DFT results

formula & space group & case & functional & lowest ω$_{opt}$(Γ) (< 0 if imaginary) [cm^-1] \\
\hline
InTl2 & I4/mmm & - & DFT-PBEsol & 31.90 \\
zirconium dialuminide & P6/mmm & uniaxially strained by -3% along [1-100] & DFT-r2SCAN & 150.6 \\
Se4 Sn2 Ta1 Te2 & C2/m & ε$_{biax}$ = -0.5% in the (001) plane & rVV10 & -78.80 \\
Ge1 La2 Rh3 & R-3m & - & DFT-PBEsol & 78.72 \\